DFT results

formula & system & method & remark & result \\
\hline
MoO(CH₃)F₃* dissociation into MoOF₃* and CH₃* on Mo(110) & - & rev-vdW-DF2 & this method missed its lab check & activation barrier from the adsorbed reactant 0.27 eV \\
the reaction hfac* → CHC(CF3)O* + CF3CO* on Rh(211) & hfac: hexafluoroacetylacetonate & rev-vdW-DF2 & this method missed its lab check & activation barrier from the adsorbed reactant 0.82 eV \\
MoH₂* → MoH* + H* on the Si-terminated tetragonal MoSi₂(112) surface & - & r2SCAN+rVV10//rev-vdW-DF2 & the same calculation in rev-vdW-DF2 missed its lab check; the barrier may be too low, as DFT didn't follow the whole path & activation barrier from the adsorbed reactant 0.71 eV \\
the reaction Ir(CH2CHCH2)(CO)3* → Ir(CH2CCH2)(CO)3* + H* on Si-terminated IrSi(011) (axes b < a < c) & - & RPBE//rev-vdW-DF2 & - & activation barrier from the adsorbed reactant 1.48 eV; energy of the transition state relative to the gas-phase reactant 0.46 eV \\
*CH₃CH₂CH → *CH₃CH₂C + *H over Ru(10-15) & - & RPBE//rev-vdW-DF2 & - & activation barrier from the adsorbed reactant 0.16 eV \\
the reaction CH3F* → CH3* + F* on Ir(111) & - & r2SCAN+rVV10//rev-vdW-DF2 & the same calculation in rev-vdW-DF2 missed its lab check; only an estimate, as no saddle converged & activation barrier from the adsorbed reactant 0.88 eV; energy of the transition state relative to the gas-phase reactant 0.54 eV \\
the reaction HCO* → CH* + O* on Si-terminated TaSi2(10-12) & - & r2SCAN+rVV10//rev-vdW-DF2 & the same calculation in rev-vdW-DF2 missed its lab check & activation barrier from the adsorbed reactant 0.26 eV \\
elementary step N(CH₃)₂* + * → CH₃NCH₂* + H* on NiSi₂(111) with Si termination & - & r2SCAN+rVV10//rev-vdW-DF2 & the same calculation in rev-vdW-DF2 missed its lab check & activation barrier from the adsorbed reactant 1.00 eV \\
the reaction Al(N(CH3)2)3* → Al(N(CH3)2)2* + N(CH3)2* on Al/Ni-terminated NiAl(110) & - & optB88-vdW//rev-vdW-DF2 & the same calculation in rev-vdW-DF2 missed its lab check & activation barrier from the adsorbed reactant 0.71 eV; energy of the transition state relative to the gas-phase reactant -1.98 eV \\
reaction Ti(CH3CH(CH3)O)(NH2)* → Ti(CH3CH(CH3)O)* + NH2* on N/Ti-terminated TiN(100) & - & r2SCAN+rVV10//rev-vdW-DF2 & the same calculation in rev-vdW-DF2 missed its lab check & activation barrier from the adsorbed reactant 2.08 eV \\
CH₂OH* dissociation to CH₂* + OH* on Al₃Ti(110)-Al & - & r2SCAN+rVV10//rev-vdW-DF2 & the same calculation in rev-vdW-DF2 missed its lab check & activation barrier from the adsorbed reactant 0.62 eV \\
transformation of surface-bound Hf(NH)I₃ into surface-bound Hf(HI)NI₂ on the hafnium/nitrogen-terminated (100) face of HfN & - & RPBE//rev-vdW-DF2 & the program warned about an electronic state; the top lies below the separated reactants or products & activation barrier from the adsorbed reactant 2.90 eV \\
elementary step CH₂C(CH₂)NH* + * → CH₂C(CH₂)N* + H* on CoSi₂(111) with Si termination & - & optB88-vdW//rev-vdW-DF2 & the same calculation in rev-vdW-DF2 missed its lab check & activation barrier from the adsorbed reactant 1.00 eV \\
the reaction CoO(tmeda)* → Co(tmeda)* + O* on Co(0001) & tmeda: tetramethylethylenediamine & RPBE//rev-vdW-DF2 & - & activation barrier from the adsorbed reactant 0.12 eV \\
the reaction CH3C(O)CHCCH* → CH2C(O)CHCCH* + H* on Al/Ir-terminated IrAl(110) & - & RPBE//rev-vdW-DF2 & - & activation barrier from the adsorbed reactant 1.04 eV \\
reaction iPr-dad* → CH3CH(CH3)NCHCHNC(CH3)CH3* + H* on Ni/Si-terminated NiSi(111) & iPr-dad: 1,4-diisopropyl-1,4-diazabutadiene & rev-vdW-DF2 & this method missed its lab check; the surface itself rearranges & activation barrier from the adsorbed reactant 1.35 eV \\